formula & symmetry & functional & K$_0$ [GPa] \\
\hline
intermetallic Hf$_3$Sc$_5$In & Imm2 & PBEsol & 77 \\